Simulation summary

| crystal | space group | method | remark | result | observed |
|---|---|---|---|---|---|
| tetragonal GaMg2Rh4Ti | P4/mmm | r²SCAN | - | interband ε2 (3 eV) 17; interband ε2 (5 eV) 9.0 | - |
| Tl2CdUBr8 | P2/m | r2SCAN+U | - | energy above hull 70 meV/atom; density 5.17 g/cm³ | - |
| rhombohedral BaCoO8Se2 | R-3 | r2SCAN+U | - | shear modulus 31.2 GPa; Young's modulus 78.5 GPa; Poisson ratio 0.26; density 4.85 g/cm³; hydrostatic bulk modulus 51.9 GPa; universal anisotropy index 0.99 | - |
| tetragonal Ba2Ir3PtSb4 | P-4m2 | r²SCAN | - | unscreened plasma energy of free electrons 3.93 eV; least unscreened plasma energy over polarisations 2.26 eV; lowest plasmon 12.87 eV; plasmonic quality −ε1/ε2 at 633 nm 0.23; sunlight absorbed by an opaque piece 45 %; daylight through a 10 nm film 42 % | - |
| orthorhombic NiSe4Sn | Imma | r²SCAN | - | nearest neighbours (Ni–Se) 2.42 Å; nearest neighbours (Sn–Se) 2.68 Å | - |
| hexagonal Fe3Mo2Si | P63/mmc | r²SCAN | - | permittivity at 633 nm (ε1) -0.08; permittivity at 633 nm (ε2) 31 | - |
| hexagonal NiS6Ta3 | P6322 | r²SCAN | - | field gradient Vzz (Ni) -0.13 ×10²¹ V/m²; field gradient's asymmetry (Ni) 0.00; quadrupole coupling size (Ni) 0.508 MHz; highest NQR line (Ni) 0.254 MHz; field gradient Vzz (S) 4.15 ×10²¹ V/m²; field gradient's asymmetry (S) 0.41 | - |
| tetragonal Ag3MnPd4 | I4/mmm | r²SCAN | - | nearest neighbours (Mn–Pd) 2.74 Å; nearest neighbours (Pd–Ag) 2.74 Å | - |
| rhombohedral Br6MnPbTl2 | R-3 | r2SCAN+U+rVV10 | - | hole mass (in the ab plane) 1.5 m_e; hole mass (along c) 2.6 m_e | - |
| K2SrP2O7 | P21/c | r²SCAN | - | formation energy -2.7 eV per atom | - |
| cubic BNi6Zn2 | Fm-3m | r²SCAN | - | interband ε2 (3 eV) 9.0; interband ε2 (5 eV) 7.3 | - |
| cubic AlAu7 | Fm-3m | r²SCAN | - | absorption of a small sphere in water (400 to 700 nm) 25 μm²/μm³; absorption of a small sphere in water (700 to 1350 nm) 2.4 μm²/μm³ | - |
| monoclinic Nb2PdS2Se4 | C2/m | r2SCAN+rVV10 | - | volume 21 Å³ per atom | - |
| monoclinic BiClSb | C2/m | r2SCAN shifted to the HSE06 gap with spin–orbit coupling | - | refractive index at long wavelengths 4.01; electronic permittivity 16.0; refractive index at 589 nm 4.01; birefringence at long wavelengths 0.958; birefringence at 589 nm 0.573; onset of direct absorption at 1 per μm 0.66 eV | - |
| orthorhombic AuHfZn3 | Pnma | r²SCAN | - | plasma frequency 3.51 eV; rms Fermi velocity 4.65 ×10⁵ m/s; resistivity times mean free path 20.1 ×10⁻¹⁶ Ω m²; lowest plasma frequency 2.73 eV; highest plasma frequency 4.48 eV; resistivity times mean free path along best axis 14.1 ×10⁻¹⁶ Ω m² | - |
| tetragonal Ni4P2Tm | P42/mnm | r²SCAN | - | mean Bader basin volume (Tm) 13.2 Å³; mean Bader basin volume (Ni) 11.0 Å³; mean Bader basin volume (P) 15.0 Å³ | - |
| Sr3TeO6 | R-3 | r²SCAN | - | electron mass (in the ab plane) 0.48 m_e; electron mass (along c) 0.46 m_e | - |
| tetragonal Au2Lu | I4/mmm | r²SCAN | - | wavelength (dip in reflectance) 420 nm; reflectance (dip in reflectance) 36 % | - |
| tetragonal Ba2MgPt4Sn3 | P-4m2 | r²SCAN | - | interband ε2 (0.5 eV) 71; interband ε2 (0.75 eV) 43; interband ε2 (1 eV) 25; interband ε2 (1.25 eV) 19; interband ε2 (1.5 eV) 16; interband ε2 (2 eV) 13 | - |
| orthorhombic Ca5Si2Te2 | Cmce | r2SCAN+rVV10 | - | nearest neighbours (Si–Si) 2.53 Å; nearest neighbours (Ca–Si) 3.06 Å; nearest neighbours (Ca–Te) 3.18 Å | - |
| tetragonal Ca2Ge3InPd4 | P-4m2 | r²SCAN | - | volume 19 Å³ per atom | - |
| Ag2Cr2TiS6 | P-31m | r²SCAN | - | largest spin moment within a sphere 2.75 μB | - |
| triclinic Cu5Pt6 | P-1 | r²SCAN | - | resistivity times mean free path along worst axis 14.7 ×10⁻¹⁶ Ω m² | - |
| orthorhombic CH7F5N4Zr | Pnma | HSE06 | - | calculated least direct gap 6.14 eV; calculated band gap with spin-orbit coupling 6.11 eV | - |
| monoclinic Fe2O12S3 | - | r2SCAN+U shifted to the HSE06 gap | - | refractive index at long wavelengths 1.78; electronic permittivity 3.19; refractive index at 589 nm 1.84; birefringence at long wavelengths 0.007; birefringence at 589 nm 0.009; Abbe number 16 | refractive index 1.814 (at 589 nm, middle principal value, biaxial form) |
| monoclinic Ag4Ga2Y3 | C2/m | r²SCAN | metallic, and in good metals electrons carry most of the heat | bulk over shear modulus 2.28; longitudinal sound speed 4.14 km/s; transverse sound speed 2.18 km/s; mean sound speed 2.44 km/s; Debye temperature 261 K; minimum lattice thermal conductivity 0.61 W/(m K) | - |
| monoclinic CaMoO3 | C2/c | r2SCAN+U | - | elastic constant (C44) 79.2 GPa; elastic constant (C55) 103 GPa; elastic constant (C66) 74.1 GPa; elastic constant (C15) -8.5 GPa; elastic constant (C25) 38.9 GPa; elastic constant (C35) 13.6 GPa | - |
| monoclinic Na5O4Pu | C2/m | r2SCAN shifted to the HSE06 gap | - | refractive index at 589 nm (at 30° from a) 1.31; refractive index at 589 nm (at 3° from b) 1.11; refractive index at 589 nm (at 40° from c) 1.81 | - |
| orthorhombic PtSc2Si2 | Immm | r²SCAN | - | interband ε2 (3 eV) 10; interband ε2 (5 eV) 11 | - |
| triclinic C24H44Cu2O10 | P-1 | r2SCAN+rVV10 | - | nearest neighbours (H–C) 1.09 Å; nearest neighbours (C–O) 1.26 Å; nearest neighbours (C–C) 1.51 Å; nearest neighbours (Cu–O) 1.96 Å | - |
| tetragonal Au2La2Sn | P4/mbm | r²SCAN | metallic, and in good metals electrons carry most of the heat | bulk over shear modulus 2.95; longitudinal sound speed 3.31 km/s; transverse sound speed 1.60 km/s; mean sound speed 1.80 km/s; Debye temperature 179 K; minimum lattice thermal conductivity 0.41 W/(m K) | - |
| CrBrCl | Cm | r2SCAN+U+rVV10 | - | electron mass within layers 1.6 m_e; electron density of states mass 5.8 m_e; effective density of conduction states at 300 K 3.5e+20 per cm³; distance to the next conduction band of its spin 2.00 eV; hole mass 5.7 m_e; hole mass within layers 4.1 m_e | - |